According to hybrid DFT (HSE06), a (100) slab of In3Ga2PSb4 (Imm2) (8.8 Å film) has a CBM depth below vacuum of 3.8 eV. According to DFT-LDA, a 2D sheet of Sn2HfSiO6 (R3) (4 layers) (remark: doubtful) has a CBM depth below vacuum of 2.7 eV.